Computed values

Bis(ethylcyclopentadienyl)ruthenium adsorbed on a full inhibitor layer of acetic acid (bound by AcOH → C2H3O2* + ½ H2; 7.6 per nm²) on clean Ru(0001) (1.57 nm² periodic slab model) was studied in transition-state theory on optB88-vdW//r²SCAN+rVV10 (remark: not checked against measurements; with estimated vibrations), where its log10 of the rate constant of molecular desorption in s⁻¹ (150 °C) equals 12.0.
Mo(CO)6 adsorbed on low-cristobalite SiO2(101) carrying 4.9 surface-bound Cl per nm² (1.63 nm² periodic slab model) was studied in transition-state theory on ωB97M-V//r²SCAN+rVV10 (remark: not checked against measurements), where its log10 of the rate constant of molecular desorption in s⁻¹ (150 °C) equals 12.0 and its log10 of the rate constant of molecular desorption in s⁻¹ (250 °C) equals 12.9.
Within transition-state theory on optB88-vdW//r²SCAN+rVV10, tetrakis(dimethylamido)hafnium adsorbed on a full inhibitor layer of 1-octanethiol (bound by OctSH → C8H17S* + ½ H2; 6.1 per nm²) on clean Cu(111) (1.48 nm² periodic slab model) (remark: not checked against measurements; with estimated vibrations) is found to have a log10 of the rate constant of molecular desorption in s⁻¹ (150 °C) of 11.8.
Within transition-state theory on rev-vdW-DF2//r²SCAN+rVV10, MoCl5 adsorbed on a full inhibitor layer of butylphosphonic acid (bound by BuPO3H2 + OH* → PC4H10O3* + H2O; 3.3 per nm²) on non-crystalline HfO2 with 6.7 surface OH groups per square nanometer (1.19 nm² periodic slab model) (remark: not checked against measurements; one patch of a glass that a learned potential made; the adsorbed precursor has a lower state, perhaps behind a barrier; with estimated vibrations) is found to have a log10 of the rate constant of molecular desorption in s⁻¹ (250 °C) of 12.9.
Bis(tert-butylimido)bis(dimethylamido)molybdenum adsorbed on a full inhibitor layer of ethanol (bound by EtOH → C2H5O* + ½ H2; 6.7 per nm²) on clean W(110) (1.48 nm² periodic slab model) was studied in transition-state theory on rev-vdW-DF2//r²SCAN+rVV10 (remark: not checked against measurements; with estimated vibrations), where its log10 of the rate constant of molecular desorption in s⁻¹ (150 °C) equals 12.6.